WRu$_2$Zn [P4/mmm, No. 123], on the lattice of WCo2Zn by DFT (r2SCAN) → density of states N(E) averaged over approximately E$_F$ ± 0.2 eV 0.841 states/eV per atom, Fermi-surface average of v$_F$ 5.452 10⁵ m/s
Ru$_7$Pt [P$\bar{6}$m2, No. 187] by WC → density of states N(E) averaged over approximately E$_F$ ± 0.2 eV 0.852 states/eV per atom
Sc$_6$AlSn [P4/mmm, No. 123] by hybrid DFT (HSE06) → density of states N(E) averaged over approximately E$_F$ ± 0.2 eV 1.333 states/eV per atom
Sc$_2$C [P$\bar{3}$m1, No. 164], at 8 GPa by HISS → density of states N(E) averaged over approximately E$_F$ ± 0.2 eV 0.395 states/eV per atom, Fermi-surface average of v$_F$ 2.895 10⁵ m/s
Sr$_2$Au$_3$Ag$_4$ [Fmmm, No. 69], -0.75% uniaxial strain along [001] by DFT (r2SCAN) → density of states N(E) averaged over approximately E$_F$ ± 0.2 eV 0.332 states/eV per atom, strain-induced change in total energy 0.237 meV atom⁻¹, uniaxial normal stress (compression negative) -0.600 GPa
Lu2O [P-3m1] by DFT (PBEsol) → density of states N(E) averaged over approximately E$_F$ ± 0.2 eV 0.980 states/eV per atom, Fermi-surface average of v$_F$ 3.079 10⁵ m/s, modulus of rigidity (Hill average) 52.77 GPa, polycrystalline Young's modulus (Hill) 134.4 GPa, elastic constant C$_{11}$ 180.4 GPa, elastic constant C$_{12}$ 45.67 GPa
SmAsSe [P4/nmm] by DFT (PBEsol) → density of states N(E) averaged over approximately E$_F$ ± 0.2 eV 2.763 states/eV per atom, spin polarization around the Fermi energy 88.61 %, maximum local spin moment 5.196 μ_B
PtLi$_7$ [Fm$\bar{3}$m, No. 225], +3% biaxial strain in the (001) plane by MS-B86bl (remark: doubtful: the k-mesh, or the interpolation on it, may be too coarse) → density of states N(E) averaged over approximately E$_F$ ± 0.2 eV 0.359 states/eV per atom